Computed values

1. interstitial H in amorphous InGaZnO4 (cooled at 3 K/ps), mean over 5 sites with 1 In + 1 Zn around the site: HSE06 (remark: a learned potential made the glass; not checked against measurements; in r2SCAN it would probably ionise first at some sites) lowest single-hop barrier (charge -1, H moves among the metals) 0.70 eV